At the LDA level, A15 PtTi₃ (-1% biaxial strain in the (111) plane) shows a density of states within about 0.2 eV of the Fermi level of 1.165 states/eV per atom, an energy relative to the unstrained cell of 2.431 meV/atom and a mean in-plane stress, positive in tension of -2.607 GPa.
According to PBEsol+SOC, GaSn (P-6m2) has a density of states within about 0.2 eV of the Fermi level of 0.492 states/eV per atom.
According to PBEsol, AgLaSi (#109) has a density of states within about 0.2 eV of the Fermi level of 0.799 states/eV per atom, a shear modulus (Hill average) of 31.42 GPa, a Young's modulus (Hill average) of 83.97 GPa, an elastic constant C11 of 110.8 GPa, an elastic constant C12 of 73.48 GPa and an elastic constant C13 of 63.23 GPa.
According to PBEsol, RuVMo₄ (#123) has a density of states within about 0.2 eV of the Fermi level of 0.933 states/eV per atom, a shear modulus (Hill average) of 105.5 GPa, a Young's modulus (Hill average) of 280.1 GPa, an elastic constant C11 of 430.2 GPa, an elastic constant C12 of 174.8 GPa and an elastic constant C13 of 199.9 GPa.
At the rev-vdW-DF2 level, Zn₂Pt₂IrNiTa₂ (#21) shows a density of states within about 0.2 eV of the Fermi level of 0.626 states/eV per atom.
At the AM05 level, Au₂RhSc (#123) (+3% uniaxial strain along [110], other dimensions held) shows a density of states within about 0.2 eV of the Fermi level of 0.141 states/eV per atom, an energy relative to the unstrained cell of 10.36 meV/atom and a uniaxial stress, positive in tension of 6.371 GPa.
At the LDA level, CuZr₂Y (#99) shows a density of states within about 0.2 eV of the Fermi level of 0.950 states/eV per atom and a mean Fermi velocity of 2.776 10⁵ m/s.
At the rSCAN level, InAgPtMg (#216) (on the lattice of MgPtCuIn) shows a density of states within about 0.2 eV of the Fermi level of 0.263 states/eV per atom and a mean Fermi velocity of 12.67 10⁵ m/s.
According to AM05, TiPdCuIn (F-43m) has a density of states within about 0.2 eV of the Fermi level of 0.500 states/eV per atom and a mean Fermi velocity of 3.256 10⁵ m/s.
At the MS2 level, Cu₆NbTi₂ (#191) shows a density of states within about 0.2 eV of the Fermi level of 0.503 states/eV per atom.
At the HSE06 level, TaCu3 (Fm-3m) shows a density of states within about 0.2 eV of the Fermi level of 0.254 states/eV per atom and a mean Fermi velocity of 6.070 10⁵ m/s.
At the PBEsol level, GaAg₂Sr (#166) (-0.8% uniaxial strain along [1-100]) shows a density of states within about 0.2 eV of the Fermi level of 0.496 states/eV per atom, a mean Fermi velocity of 6.803 10⁵ m/s, an energy relative to the unstrained cell of 0.500 meV/atom and a uniaxial stress, positive in tension of -0.697 GPa.
At the HISS level, Cu₂CaP (#119) shows a density of states within about 0.2 eV of the Fermi level of 0.441 states/eV per atom and a mean Fermi velocity of 4.482 10⁵ m/s.
At the MS0 level, Cu (copper) shows a density of states within about 0.2 eV of the Fermi level of 0.291 states/eV per atom, a mean Fermi velocity of 11.10 10⁵ m/s, a Drude plasma energy (mean over directions) of 9.221 eV and a resistivity times mean free path, ρλ (mean over directions) of 6.461 10⁻¹⁶ Ω m². In the lab, it shows a plasma energy of 8.9 eV.
According to r2SCAN+rVV10, PbSi₃C₃Sn (#6) (+2% biaxial strain in the (001) plane) has a density of states within about 0.2 eV of the Fermi level of 0.286 states/eV per atom, an energy relative to the unstrained cell of 8.775 meV/atom and a mean in-plane stress, positive in tension of 4.403 GPa.
At the rVV10 level, Pt₃ZnY₂ (#166) shows a density of states within about 0.2 eV of the Fermi level of 0.494 states/eV per atom.
At the r2SCAN level, Cd₃MgBa₂Ge₄ (#21) (+1% biaxial strain in the (001) plane, other dimensions held) shows a density of states within about 0.2 eV of the Fermi level of 0.295 states/eV per atom, an energy relative to the unstrained cell of 1.798 meV/atom and a mean in-plane stress, positive in tension of 1.087 GPa.
At the LDA level, MgZr2Au3 (P4/mmm) (on the lattice of MgTi2Au3) shows a density of states within about 0.2 eV of the Fermi level of 0.676 states/eV per atom.
According to HISS+SOC, Ga₂Ni₄HfY (#187) has a density of states within about 0.2 eV of the Fermi level of 0.500 states/eV per atom.
According to HSE03, Bi₂In₃ (#164) (on the lattice of In3Sb2) has a density of states within about 0.2 eV of the Fermi level of 0.343 states/eV per atom.
At the PBEsol level, InCu₄Au (#156) (remark: doubtful) shows a density of states within about 0.2 eV of the Fermi level of 0.278 states/eV per atom.
According to rVV10, TiTe₂ (titanium ditelluride) (#186) (+4.5% biaxial strain in the (0001) plane) has a density of states within about 0.2 eV of the Fermi level of 0.629 states/eV per atom, an energy relative to the unstrained cell of 25.89 meV/atom and a mean in-plane stress, positive in tension of 3.114 GPa.
According to r2SCAN+rVV10, GaW₂P (#99) (on the lattice of W2SiP) has a density of states within about 0.2 eV of the Fermi level of 0.268 states/eV per atom and a mean Fermi velocity of 4.073 10⁵ m/s.
At the r2SCAN+SOC level, IrRh (P4/mmm) shows a density of states within about 0.2 eV of the Fermi level of 1.074 states/eV per atom.
At the r2SCAN level, Al₃NiCa₃Si₂ (#189) (remark: doubtful) shows a density of states within about 0.2 eV of the Fermi level of 0.440 states/eV per atom.
According to OFR2, AuWTi (#164) has a density of states within about 0.2 eV of the Fermi level of 0.860 states/eV per atom.
According to HSE06, ScPt2Si2 (I4/mmm) (on the lattice of ScNi2Si2) has a density of states within about 0.2 eV of the Fermi level of 0.325 states/eV per atom.
At the HSEsol level, InIr₂Hf (#225) shows a density of states within about 0.2 eV of the Fermi level of 0.667 states/eV per atom.
According to LAK, Ti6Ga2C (P4/mmm) (-2% uniaxial strain along [001]) has a density of states within about 0.2 eV of the Fermi level of 0.944 states/eV per atom.
At the LDA level, PdFeRe (#156) (remark: not the ground state; doubtful) shows a density of states within about 0.2 eV of the Fermi level of 0.970 states/eV per atom and a mean Fermi velocity of 3.817 10⁵ m/s.
At the r2SCAN level, InTi₃ (#139) shows a density of states within about 0.2 eV of the Fermi level of 0.799 states/eV per atom, a mean Fermi velocity of 2.712 10⁵ m/s, a Drude plasma energy (mean over directions) of 3.260 eV, a Drude plasma energy (in the basal plane) of 3.729 eV, a Drude plasma energy (along c) of 2.015 eV and a resistivity times mean free path, ρλ (mean over directions) of 14.87 10⁻¹⁶ Ω m².
According to PBEsol, LaNiN (P42/mmc) has a density of states within about 0.2 eV of the Fermi level of 0.531 states/eV per atom, a shear modulus (Hill average) of 48.05 GPa, a Young's modulus (Hill average) of 129.1 GPa, an elastic constant C11 of 258.0 GPa, an elastic constant C12 of 96.82 GPa and an elastic constant C13 of 85.40 GPa.